Formula & Space group & Method & Result \\
\hline
Pd4AgS & No. 15 & r²SCAN & electronic density of states at the Fermi level N(E_F) 0.48 per eV per atom \\
TlAg2LaCl6 & No. 146 & r²SCAN+rVV10 & avg. Bader charge (Tl) 0.78 e; avg. Bader charge (Ag) 0.62 e; avg. Bader charge (La) 2.12 e; avg. Bader charge (Cl) -0.69 e \\
LaC6N9 & No. 63 & r²SCAN & electron DOS mass m_de 2.1 m₀; conduction-band effective DOS at 300 K 7.6e+19 cm^-3; energy separation between the two lowest conduction bands 0.05 eV; effective mass of a hole (m*_h) 11 m₀; hole density-of-states effective mass 12 m₀; valence-band effective DOS at 300 K 1.1e+21 cm^-3 \\
Cs2AgPuBr6 & No. 225 & r²SCAN+rVV10 shifted to the HSE06 gap & long-wavelength index of refraction 1.79; ε_∞ 3.20; n at 589 nm 1.82; Abbe number (ν_d) 33; photon energy hν at the 1 per micron onset of direct absorption 3.42 eV; theoretical offset of the absorption onset above the band gap 0.32 eV \\